compound	symmetry	system	functional	remark	result
orthorhombic perovskite LaMnO₃	-	-	DFT-PBEsol	-	magnetic moment per atom 0.76 μB/atom
NiAu₃In	I4mm, #107	+2% (100) biaxial strain	AM05	-	calculated energy band gap 0.00 eV
Cs₂CuIrBr₆	Fm-3m, #225	-	DFT-PBEsol	-	density of electronic states g(E) within roughly 0.2 eV on either side of the Fermi level 0.465 states/eV per atom
ordered HgSe₀.₈Te₀.₂	R3m, #160	-	SevenNet-0 (machine-learned potential)	without LO-TO splitting	highest Γ-point phonon frequency 158 cm⁻¹